DFT results

WMo4Si3 [I4/mcm] by r²SCAN -> energy of formation -0.36 eV/atom
α-Al$_{4}$C$_{4}$Si by r²SCAN -> energy of formation -0.19 eV/atom
rhombohedral Ga$_{2}$Sr$_{7}$Te$_{8}$ [R-3m] by r²SCAN -> energy of formation -1.61 eV/atom
monoclinic In$_{4}$Nb$_{5}$NiO$_{20}$ [P2/c] by r²SCAN -> energy of formation -2.40 eV/atom
tetragonal GdKO$_{4}$Sn [P-42$_{1}$m] by r²SCAN -> energy of formation -2.48 eV/atom
rhombohedral Ag$_{21}$BCd$_{3}$O$_{32}$Si$_{7}$ [R3] by r²SCAN -> energy of formation -1.26 eV/atom
tetragonal Sb$_{2}$Ti [I4/mcm] by r²SCAN -> energy of formation -0.42 eV/atom
Pa2CCl [R-3m] by r2SCAN+rVV10 -> energy of formation -1.04 eV/atom
orthorhombic AlO$_{6}$Ta$_{2}$ [Cmmm] by r²SCAN -> energy of formation -3.07 eV/atom
trigonal CLaN$_{2}$Zr$_{2}$ [P-3m1] by r²SCAN -> energy of formation -1.50 eV/atom
cubic CaN$_{8}$Ti$_{6}$V [Fm-3m] by r²SCAN -> energy of formation -1.73 eV/atom
GeAs2O7 [P21] by r2SCAN+rVV10 -> energy of formation -1.44 eV/atom
orthorhombic Fe$_{3}$Ga$_{2}$Mn$_{3}$ [Pmmm] by r²SCAN -> energy of formation -0.11 eV/atom
monoclinic Nd$_{6}$O$_{7}$Se$_{2}$ [P2/m] by r²SCAN -> energy of formation -3.37 eV/atom
monoclinic CdCu$_{2}$SSe$_{3}$Sn [Cm] by r2SCAN+rVV10 -> energy of formation -0.46 eV/atom
rhombohedral Cd$_{3}$LaPSe$_{3}$ [R3m] by r2SCAN+rVV10 -> energy of formation -1.02 eV/atom
monoclinic Al$_{8}$Hf$_{3}$Ni [C2/m] by r²SCAN -> energy of formation -0.47 eV/atom
rhombohedral AlGe$_{2}$Se [R-3m] by r2SCAN+rVV10 -> energy of formation -0.42 eV/atom
tetragonal Co$_{2}$PbSnTa$_{2}$W$_{2}$ [I4/mmm] by r²SCAN -> energy of formation -0.01 eV/atom
tetragonal Au$_{4}$Cu$_{5}$Ge$_{4}$Rb [I4/mcm] by GGA-PBEsol -> energy of formation -0.04 eV/atom
tetragonal LiPV [P4/nmm] by r²SCAN -> energy of formation -0.79 eV/atom
rhombohedral Hf$_{9}$N$_{6}$Pb$_{4}$ [R-3m] by r²SCAN -> energy of formation -1.18 eV/atom
tetragonal AuGa$_{4}$Ni [P4/mmm] by r²SCAN -> energy of formation -0.29 eV/atom
monoclinic As$_{3}$Cs$_{3}$GeNa$_{2}$ [C2/m] by rev-vdW-DF2 -> energy of formation -0.49 eV/atom